rVV10 gives an I dopant on a Se site (site 1 of 3) in trigonal ordered PtSSe0.6Te0.4 [P3m1, #156] (site fraction 1/9) a near-Fermi-level density of states (DOS, window half-width ≈ 0.4 eV) of 0.336 states/eV per atom.
AM05 gives a Ga dopant on a Cd site in tetragonal AgCuCdSiTe4 [I-4, #82] (site fraction 1/5) a theoretical occupied-unoccupied gap of 0.000 eV.